Calculated properties

a-Si3N4 surface bearing 4.3 NH2 groups and 4.3 NH groups per nm², reaction N-H* + CoCp2 → N-Co(C5H5)* + CpH (CoCp2 = bis(cyclopentadienyl)cobalt), 1.16 nm² cell / r2SCAN+rVV10 (remark: not checked against measurements; its edge-sharing tetrahedra may be unusually reactive; one patch of a glass that a learned potential made; the slab has a lower form) / reaction energy (from the separated reactants to the adsorbed products): -0.21 eV / reaction energy (from the separated reactants to the separated products, with the surface annealed): 1.08 eV
TiN [#225], freestanding (100) thin film (t = 0.64 nm), 3 atomic layers, with 5.6 F atoms/nm² adsorbed in an ordered layer on the top face / r2SCAN / relaxed interlayer spacing (layers 1 and 2 from the top): 2.129 Å / relaxed interlayer spacing (layers 2 and 3 from the top): 2.099 Å
CH3C(O)O(a) → CH2C(O)O(a) + H(a) on the Ru(0001) facet / r2SCAN+rVV10//rev-vdW-DF2 (remark: the same calculation in rev-vdW-DF2 missed its lab check) / activation barrier from the adsorbed reactant: 0.75 eV
anatase (TiO2), titanium vacancy (V_Ti), charge 0, spin 1, about C1 symmetry, nucleus: O with 1 O at 1.21 Å, part of the defect and with the most spin / HSE06 (remark: the state is in doubt) / isotropic ¹⁷O hyperfine coupling a: -38.9 MHz / axial ¹⁷O hyperfine coupling b (A∥ = a + 2b): 48.2 MHz / quadrupole coupling eQVzz/h of ¹⁷O: -8.54 MHz / field-gradient asymmetry η: 0.11 / net spin on the atom (in its Voronoi cell): 1.022 electrons / net s spin on the atom (in its PAW sphere): 0.015 electrons
dissociative electron attachment to gas-phase RuCl3(OH) yielding Cl⁻ and RuCl2(OH) / PBE0-D3(BJ)//ωB97X-D3(BJ) (remark: not checked against measurements; a ground state's spin is unsure) / thermochemical threshold energy at 0 K: -1.02 eV
dissociation step *Rh(C2H4)Cl2 → *RhCl2 + *C2H4 on the (110) facet of RhAl terminated by both Al and Rh / r2SCAN+rVV10//rev-vdW-DF2 (remark: this method puts whole depositions too far uphill) / reaction energy (each species adsorbed separately): -0.38 eV
α-cristobalite SiO2(101) slab bearing 4.9 NH2 per square nanometer of surface, band of the rock of CH3 bonded to N (mixed with the rock of CH3 bonded to C; the lower in wavenumber of 2 such; 5 modes per cell) at the reacting site after the step N-H* + Hf(NEtMe)4 → N-Hf(NEtMe)3* + HNEtMe, 1.6 nm² cell / rev-vdW-DF2 (remark: not checked against measurements; one of several forms of this termination; the product may have lower forms) / infrared intensity (per cell, field normal to the surface): 5.9 km/mol
an isolated pair of neutral Li and Ti atoms, lowest electronic state found, head-on collision, by centre-of-mass energy / scalar-relativistic CCSD(T) (remark: not checked against measurements) / distance of closest approach (at 1000 eV): 0.2536 Å / distance of closest approach (at 3000 eV): 0.1385 Å
amorphous InGaZnO4 of low density (5.53 g/cm³), Zn atom (bonded to 5 O; 3.61 Å from the defect) at an O vacancy holding one H (charge +1; as H on metal; the missing O was bonded to 2 In, 1 Ga and 1 Zn; nearest metals Ga at 1.8 Å, In at 2.2 Å, In at 2.6 Å, Zn at 3.6 Å and Zn at 3.7 Å) / r2SCAN (remark: not checked against measurements; a learned potential made the glass; includes a lasting rearrangement of the glass; without the cell's charged background, about 0.2 eV higher per unit of positive charge; with the core hole its sign may differ) / initial-state Zn 1s binding-energy shift (relative to its element's mean in the defect-free film): -0.38 eV / initial-state Zn 1s binding-energy shift (relative to the same atom without the defect): 0.08 eV
amorphous Al2O3 with 7.2 OH per nm², reaction OH* + Hhfac → hfac* + H2O (Hhfac = hexafluoroacetylacetone (enol)), 1.11 nm² cell, gas at 10 Pa / transition-state theory on optB88-vdW//r2SCAN+rVV10 (remark: r2SCAN+rVV10 missed its lab check on sticking probabilities; no saddle was found; one patch of a glass that a learned potential made; the slab has a lower form; with estimated vibrations) / log10 of the net rate per site in s⁻¹, ignoring competing reactions (150 °C): 2.3 / log10 of the net rate per site in s⁻¹, ignoring competing reactions (250 °C): 2.1 / log10 of the net rate per site in s⁻¹, ignoring competing reactions (350 °C): 2.0 / log10 of the net rate per site in s⁻¹, ignoring competing reactions (450 °C): 1.9
the gas-phase dissociation GaBrI⁺ → GaBr⁺ + I / ωB97M-V//ωB97X-D3(BJ) (remark: not checked against measurements) / dissociation energy at 0 K: 2.80 eV
gaseous Rh(Me-amd)(SiH3)2(CO), Me-amd: N,N'-dimethylacetamidinate / ωB97X-D3(BJ) / dipole moment: 4.32 D
bare Mo(110), C atom (bonded to 3 H and N; one of 8 alike) of intact adsorbed Ti(NMe2)4, coverage 0.89 per nm² / RPBE ΔSCF on r2SCAN+rVV10 geometries (remark: its lab check passed, but had no case like this; the hole is probably overscreened in this small cell; a charge-transfer final state, so the main line may lie higher) / core-level C 1s binding energy (from the Fermi level, calibrated to one measured line): 286.18 eV
SnO2 (P42/mnm) with Sb on 2.08% of the Sn sites (5.7×10²⁰ cm⁻³), periodic array of neutral dopants, at the undoped r2SCAN lattice / r2SCAN (remark: not checked against measurements) / change from spin-orbit coupling in the Fermi level's depth in the band (undoped host with as many electrons in rigid bands): -0.001 eV
monoclinic HfO2 [P21/c], interstitial H, net spin 1 μB at charge 0 and 0 μB at charge -1 / r2SCAN (remark: one charge is never the lowest (negative U); such values missed their lab check) / relaxation energy (charge 0, from the geometry of charge -1): 1.49 eV / Huang Rhys factor (charge 0, from the geometry of charge -1): 45 / effective phonon energy (charge 0, along the 0/-1 configuration coordinate): 29 meV / relaxation energy (charge -1, from the geometry of charge 0): 1.91 eV / Huang Rhys factor (charge -1, from the geometry of charge 0): 46 / effective phonon energy (charge -1, along the 0/-1 configuration coordinate): 38 meV
the reaction H2O* + I* → HI* + OH* on Si-terminated MnP-type RhSi(011) (axes b < a < c) / harmonic transition-state theory on rev-vdW-DF2 (remark: this method missed its lab check on barriers; a lower minimum lies just before the saddle; the saddle is mainly another motion than the bond's breaking) / log10 of the forward rate constant in s⁻¹ (200 °C, per site at unit coverages): 8.2 / log10 of the forward rate constant in s⁻¹ (300 °C, per site at unit coverages): 8.9 / log10 of the forward rate constant in s⁻¹ (400 °C, per site at unit coverages): 9.4